Q: What does TPSS give for Au1 Cu6 Zn1 (P4/mmm) (remark: doubtful: it includes the strain energy of another functional's geometry)?
A: The ΔH<sub>f</sub> is -0.05 eV per atom.